DFT results

Compound & Case & Theory & Remark & l = 0 component of the spin population in the atom's PAW augmentation sphere [electrons] \\
\hline
non-crystalline InGaZnO4 & H atom (neighbours Zn at 1.71 Å (which has 4 O), In at 2.21 Å (5 O); nearest O at 2.57 and 2.63 Å) with the most spin in its sphere at interstitial H (charge 0; as H on metal; nearest metals Zn at 1.7 Å, In at 2.2 Å, Ga at 2.7 Å, Ga at 3.1 Å and Ga at 3.2 Å) & LAK on r2SCAN geometries & a learned potential made the glass; the structure isn't a minimum in HSE06; this form is never the stable one in HSE06 & 0.176 \\